hydroxylated α-cristobalite SiO$_2$(101) (single silanols, 4.9 OH/nm²), band of the antisymmetric N-C stretch of CH3 bonded to N (3 modes per cell) at the reacting site after the step La-O-H* + Hf(NMe2)4 → La-O-Hf(NMe2)3* + HNMe2 (earlier: LaCp3 binds at O-H and loses Cp as CpH, then H2O replaces the grafted group's Cp with OH, releasing CpH (twice)), cell covering 1.6 square nanometres by r2SCAN+rVV10 (remark: such values missed their lab check in r2SCAN+rVV10; other bonds also changed, which the equation doesn't show; the product may have lower forms) → mean harmonic wavenumber weighted by IR intensity 1169 cm⁻¹